At the r²SCAN+rVV10 level, a surface P atom (bonded to 3 In, and to Mo of the adsorbate; 0.3 Å below the adsorbate-free surface's top heavy atom) beside intact adsorbed MoO2Cl2 on bare InP (110) substrate (0.68 nm⁻² coverage) shows a shortest bond length P-In of 2.55 Å, a longest bond length P-In of 2.57 Å and a bond length P-Mo (to the adsorbate) of 2.56 Å.